Simulation summary

Within r2SCAN, Ca₂P₃Pd₄ [I4̄m2] is found to have a DOS(EF) of 0.34 per eV per atom.